β-Ga2O3 (space group C2/m) doped with 9.5×10²⁰ cm⁻³ W substituting for 2.5% of the Ga, periodic array of neutral dopants, site beside 6 O, at the undoped r2SCAN lattice, no spin-orbit coupling by LAK on r2SCAN geometries (remark: not checked against measurements; dopant states pin the Fermi level, so the carrier count is an estimate) => mean energy of the minority-spin W d level in the conduction band (above the valence band edge) 6.48 eV, bottom of the minority-spin W d level in the conduction band (above the valence band edge) 6.03 eV, top of the minority-spin W d level in the conduction band (above the valence band edge) 6.81 eV, electron occupancy of the spin-down (minority) W d level in the conduction band 0.0 %, share on W of the minority-spin W d level in the conduction band 51 %
aluminum interstitial in amorphous W64B20N16, relaxed from the largest voids, mean over sites by RPBE on r2SCAN geometries (remark: not checked against measurements; a learned potential made the glass) => formation energy with μ_Al = E(bulk Al) 0.53 eV
amorphous mixed oxide of indium, gallium and zinc in the atomic proportions 4:1:1, H atom (neighbours Ga at 1.79 Å (which has 4 O), In at 1.84 Å (5 O); nearest O at 2.47 and 2.49 Å) at an O vacancy holding one H (charge 0; as H on metal; the missing O was bonded to 1 In and 2 Ga; nearest metals In at 1.9 Å, Zn at 2.0 Å, In at 2.4 Å, In at 2.5 Å and Ga at 3.4 Å) by r2SCAN (remark: not checked against measurements; a learned potential made the glass; the structure isn't a minimum in HSE06; this form is never the stable one in HSE06) => isotropic hyperfine constant A_iso of ¹H 9.1 MHz, smallest-magnitude eigenvalue of the ¹H hyperfine matrix 8.3 MHz, ¹H A-tensor principal value (middle by absolute value) 8.6 MHz, strongest principal hyperfine coupling to the hydrogen-1 nucleus 10.4 MHz
single gas-phase pair of neutral Ne and I atoms, lowest electronic state found, positive if the I end is positive by scalar-relativistic r2SCAN => permanent dipole moment (PDM) at R = 3 Å -0.20 D
Hf9Ni11 (No. 87), r2SCAN structure by r2SCAN + Boltzmann transport with a constant relaxation time (remark: this method missed its lab check on Hall coefficients for a constant mean free path) => low-field ordinary Hall constant at 295 K for a field applied along the a direction (positive if hole-like) 1.69 ×10⁻¹⁰ m³/C, RH (ordinary, B → 0, B ∥ c, T = 295 K, negative if electron-like) 9.39 ×10⁻¹⁰ m³/C, orientationally averaged weak-field ordinary Hall coefficient at 295 K 4.25 ×10⁻¹⁰ m³/C
adlayer of CN on the Al-terminated (110) surface of Al3Ti, 1.4 nm² cell by r2SCAN+rVV10//rev-vdW-DF2 (remark: not checked against measurements; the surface itself rearranges; at best metastable in rev-vdW-DF2; may be far too high, as forms that rebuild the surface were set aside) => E_f/adsorbate (mean) at 10.0 per nm², gas references CH4, NH3 and H2 2.47 eV
diamond cubic Si, interstitial rhodium (Rh(i)), charge 0, spin 1/2, about C2v symmetry, nucleus: Si with 4 Si at 2.36 Å, 6.05 Å from the atom with the most spin, mean of 4 alike by HSE06 (remark: sensitive to the k-mesh) => Voronoi spin population of the atom 0.005 electrons, p-projected spin magnetization within the atom's PAW sphere 0.002 electrons
amorphous ternary oxide containing indium and zinc in a mole ratio of 1 to 3, In atom (neighbours O at 2.06, 2.14, 2.22 and 2.28 Å; H at 1.77 Å; nearest metal Zn at 3.04 Å; 1.77 Å from the defect) at an O vacancy holding two H (charge 0; as two H on metals; the missing O was bonded to 3 In and 1 Zn; nearest metals In at 2.1 Å, Zn at 2.1 Å, In at 2.2 Å, In at 2.6 Å and Zn at 2.9 Å) by r2SCAN (remark: not checked against measurements; a learned potential made the glass; with the core hole its sign may differ) => initial-state In 1s core-level shift (CLS) from the mean In binding energy in the defect-free film 0.28 eV, initial-state contribution to the In 1s binding energy shift, referenced to the same atom with no defect present 0.11 eV